First-principles data

When Fe in Im-3m (shear plane (112), shear direction [-1-11], remaining stresses zero) is calculated with PBEsol, the separation of the neighboring iron atoms pulled apart most when sheared to 0% strain is 2.788 angstrom, the separation of the neighboring iron atoms pulled apart most when sheared to 1.4% strain is 2.810 angstrom, the separation of the neighboring iron atoms pulled apart most when sheared to 3.5% strain is 2.843 angstrom, the separation of the neighboring iron atoms pulled apart most when sheared to 7% strain is 2.901 angstrom, the separation of the neighboring iron atoms pulled apart most when sheared to 10.5% strain is 2.961 angstrom and the separation of the neighboring iron atoms pulled apart most when sheared to 14% strain is 3.025 angstrom.